Computed values

1. Co substituting for Si at the coincidence interface of Si-terminated CoSi2(111) with Si-terminated 3C-SiC(111), most stable site, one antisite atom per 1.10 nm², matched at 9:13 surface cells, rotated by 13.9°, SiC strained by 1.5% and 1.5%: r²SCAN (remark: an idealized interface, with no sites tried inside the SiC) d_min(Co-Co) from the antisite atom 2.34 Å, nearest-neighbor Co-Si distance from the antisite atom 2.55 Å, Bader charge on the Co antisite atom 0.26 e, local magnetic moment (Hirshfeld) on the Co antisite atom 1.81 μB, V_Voronoi of the Co antisite atom 13.4 Å^3